Computed values

crystal & system & method & remark & result \\
\hline
free-standing Hf$_{0.5}$Zr$_{0.5}$O$_2$ slab (parent phase: antipolar orthorhombic Pbca, orientation: (100), cation layers: 6) & indices based on a 10.0 × 5.2 × 5.1 Å unit cell, layered Hf/Zr ordering, 4 adsorbed H$_2$O per face, 27 Å² surface cell & r2SCAN+rVV10 & this method missed its lab check; the bare film is only metastable & energy of adsorption on the initially bare film, per H$_2$O (negative when energetically favoured) -1.338 eV \\
substrate-free HfO$_2$ film 5 cation layers thick, cut parallel to the (101) plane of the tetragonal P42/nmc crystal & (a, b, c) = (3.6, 3.6, 5.2) Å for indexing, 2:1 Cl-for-O exchange on both faces, 1 O replaced per face per 45 Å² cell & LDA on r2SCAN+rVV10 geometries & not checked against measurements; the bare film is only metastable & reaction energy relative to the bare film per O replaced by 2 Cl, consuming HCl and releasing H$_2$O (negative if favorable) -2.295 eV \\
unsupported 6-cation-layer (001) slab cleaved from ferroelectric o-ZrO$_2$ (Pca21) & polar axis ∥ c, H$_2$O adsorbed on both sides (1 per side per 27 Å² cell), the positive side losing 1 H⁺ per cell to the negative side & HSE06 on r2SCAN+rVV10 geometries & not checked against measurements; rough, as the bare film leaves this phase & reaction energy per cell of the bare film taking up H$_2$O (negative when exothermic) -1.989 eV \\